Computed values

- PtNbS2TeSe (P1): BEEF-vdW (remark: doubtful: it includes the strain energy of another functional's geometry) energy difference ΔE with respect to the P1 arrangement having 80% dissimilar-atom pairs 17.89 meV/atom